First-principles data

PBEsol predicts that Ga2Al4AsSb5 (P3m1) has a VRH shear modulus G of 31.01 GPa, an E_Hill of 78.41 GPa, an elastic stiffness constant C11 of 102.0 GPa, an elastic stiffness constant C12 of 34.89 GPa and an elastic stiffness constant C13 of 29.11 GPa.
PET-OMat-S (machine-learned potential) gives HfRh2Cu (P4/mmm) a mean atomic volume of 14.9 Å3/atom.
PET-MAD-S 1.6 (machine-learned potential) predicts that tetragonal ordered Ga0.5Al0.5P (No. 115) (at 4.5 GPa) has a mean atomic volume of 19.4 Å3/atom.
r2SCAN predicts that monoclinic Zn2Ca2SeS3 (No. 5) has a directionally averaged hole effective mass (harmonic mean) of 0.745 m_e.
r2SCAN gives monoclinic In2BaTeSe3 (No. 5) (-3% biaxial strain in the (100) plane, other dimensions held) a lowest zone-centre optic mode frequency (negative when imaginary) of 30.86 cm-1, a mean high-frequency relative permittivity of 6.457 and a zero-frequency electronic refractive index (directional average) of 2.541.
MACE-MPA-0 (machine-learned potential) gives tetragonal InRh2Fe (No. 123) (-3% uniaxial strain along [100]) a mean atomic volume of 15.2 Å3/atom.
r2SCAN gives cubic VTa3C4 (No. 221) an electronic density of states near the Fermi level (within about 0.4 eV) of 0.435 states/eV per atom, a highest Gamma-point phonon wavenumber of the calculated cell of 653.9 cm-1 and an E_mix (ref. TaC and VC, both Fm-3m) of 25.06 meV atom⁻¹.
PBEsol predicts that BaPdO3 (P63mc) (-1.2% uniaxial strain along [11-20]) has a static relative permittivity of 14.8.
r2SCAN gives monoclinic PbBaSr2Te4 (No. 10) a calculated direct band gap of 2.367 eV.
PET-OMAD-S (machine-learned potential) predicts that tetragonal Al3AgAs2Te2 (No. 115) has a mean atomic volume of 26.3 Å3/atom.
HSEsol gives tetragonal Cu8Ag (No. 139) (+2.4% biaxial strain in the (001) plane, other dimensions held) a strain energy of 12.39 meV atom⁻¹ and an average in-plane stress (tensile positive) of 6.234 GPa.
r2SCAN predicts that hexagonal V4C2AsSe (No. 187) has a heat of formation of -0.66 eV/atom.
r2SCAN predicts that MgScPt (Cmcm) has an a-axis length of 4.327 Å, a length of lattice vector b of 9.252 Å, a cell parameter along the c axis of 5.585 Å, a density of 7.853 g cm⁻³, an average nearest-neighbour interatomic distance of 2.768 Å and a smallest first-neighbour distance of platinum of 2.763 Å.
TM gives rhombohedral SnAg2Au3 (No. 155) a heat of formation of -0.09 eV/atom.
PBEsol+D3(BJ) predicts that tetragonal CuLaBaO4 (No. 107) (remark: doubtful: it includes the strain energy of another functional's geometry) has a heat of formation of -2.32 eV/atom.
WC predicts that TiCuAl3 (P3m1) has a calculated VBM–CBM gap of 0.00 eV.
PBEsol predicts that Cd3HgZn3Te7 (R3m) has a compression modulus of 44 GPa.
BEEF-vdW predicts that cubic SnCuAuMg (No. 216) (on the lattice of MgNiCuSn) (remark: without LO-TO splitting) has a top zone-centre optical mode of 267 cm-1.
r2SCAN gives orthorhombic Ga3La2C (No. 44) an electronic density of states near the Fermi level (within about 0.2 eV) of 0.431 states/eV per atom.
BLYP predicts that tetragonal CoSb2 (No. 140) (remark: without LO-TO splitting) has a top zone-centre optical mode of 135 cm-1.
PET-MAD-S 1.6 (machine-learned potential) predicts that monoclinic LaAcCs2SeS3 (No. 6) has a compression modulus of 38 GPa.
PET-OMat-S (machine-learned potential) gives tetragonal RuNb5 (No. 123) a lowest zone-centre optic mode frequency (negative when imaginary) of 75.51 cm-1.
MACE-MPA-0 (machine-learned potential) predicts that cubic AuMoHf2 (No. 225) has a heat of formation of -0.28 eV/atom.
PBEsol gives orthorhombic AuPd3 (No. 25) a heat of formation of 0.00 eV/atom.